First-principles data

W2V3C5 (space group I-4m2); SCAN (remark: doubtful: it includes the strain energy of another functional's geometry); formation energy per atom: 0.24 eV/atom
Cu3CoN (space group R3m); PET-OMat-S (machine-learned potential); formation energy per atom: 0.41 eV/atom